AuCaAs (P-6m2, #187), +4.5% uniaxial strain along [1-100]; PET-MAD-S 1.6 (machine-learned potential); atomic volume: 23.1 A^3/atom
GeV2S4Se2 (P-3m1, #164); r2SCAN+rVV10; atomic volume: 19.4 A^3/atom
In2K3Br5 (I4/mmm, #139); mBEEF; atomic volume: 37.4 A^3/atom
ordered In0.5Ga0.5S (R3m, #160), -1% uniaxial strain along [0001]; LDA; atomic volume: 22.5 A^3/atom
HfCa6Se5S3 (Fmm2, #42); r2SCAN; atomic volume: 26.1 A^3/atom
Al2InBP4 (R3m, #160), at 16 GPa; PBEsol+D3; atomic volume: 16.8 A^3/atom
CoFe7 (R-3m, #166); r2SCAN; atomic volume: 11.6 A^3/atom
BaBiO2Br (I4mm); r2SCAN; atomic volume: 22.9 A^3/atom
ordered Sn0.25Ge1.75Pb (P3m1, #156); r2SCAN; atomic volume: 29.7 A^3/atom
AlBN2 (Pmn21, #31), +3% biaxial strain in the (100) plane; r2SCAN; atomic volume: 8.4 A^3/atom
PbAg2GeS2Se2 (C2, #5); PBEsol; atomic volume: 23.4 A^3/atom
Zn2HgSSe2 (Imm2, #44); HISS; atomic volume: 23.5 A^3/atom